DFT results

Compound, Space group, Theory, Remark, Result
intermetallic ZrCuAl, P-6m2, PBEsol, doubtful: two programs disagree under PBEsol, isotropically averaged Drude plasma energy 2.947 eV; Drude plasma frequency for light polarized in the basal plane 3.052 eV; intraband plasma frequency ω_p (E ∥ c) 2.727 eV; ρ_0λ averaged over transport directions 17.74 10⁻¹⁶ Ω m²; (ρλ)_c 18.00 10⁻¹⁶ Ω m²
Sc2ZrN2, R-3m, PBEsol, doubtful, isotropically averaged Drude plasma energy 2.652 eV; intraband plasma frequency ω_p (E ∥ c) 1.789 eV
magnesium vanadium nitride (MgV3N), Pm-3m, PBEsol, -, isotropically averaged Drude plasma energy 3.464 eV; ρ_0λ averaged over transport directions 7.495 10⁻¹⁶ Ω m²; ν (Hill average) 0.380; longitudinal sound speed in the polycrystalline material 7.128 km s⁻¹; isotropic aggregate V_S 3.139 km s⁻¹; Debye temperature (elastic) 455.8 K
CaSn2, Fd-3m, r2SCAN, -, isotropically averaged Drude plasma energy 4.274 eV; ρ_0λ averaged over transport directions 27.30 10⁻¹⁶ Ω m²